{"formula": "Si-Si bond cleavage in SiH(OH)2-SiH3 (a cluster model of silicon) by HF in aqueous solution", "case": "associative attack at 1 molar etchant, with 3 more water molecules included explicitly", "xc": "r2SCAN-D4/SMD//B3LYP-D4", "remark": "this method missed its lab check; the change with temperature is unreliable", "per-bond log10 TST rate (rate in s⁻¹) for 1 M etchant at T = 80 °C": 2.0}